Calculations on cation-initiated AlGa2InAs4 on Ga3InAs4 under +0.8% strain with PBE (remark: positive if it keeps its carrier in the second material) yield a conduction band discontinuity of 0.260 eV.